| formula | symmetry | system | theory | result |
|---|---|---|---|---|
| Au1 Ga3 Rh1(1 1 0) surface | C2/m | 13.1 Å film | r2SCAN meta-GGA | work function 4.61 eV |
| Br1 H1 O1 Rb2(0 1 0) surface | P2$_{1}$/m | 8.8 Å film | HSE06 hybrid DFT | surface energy 0.20 J/m² |
| Hf1 Pt1 Si1 | P2$_{1}$/m | $\mathrm{Vac_{Pt}}$[0] defect (next to 6 Hf, 2 Pt and 4 Si), 36-atom cell | r2SCAN meta-GGA | mean outward shift of the defect site's first shell of neighbours -0.046 Å; largest shift of a host atom 0.111 Å |
| As3 In6 N1 P2 | P1 | $\mathrm{Vac_{P}}$[0] defect (site 1 of 2), 24-atom cell, from the pure elements | PET-OMAD-S (machine-learned potential) | defect formation energy 1.55 eV |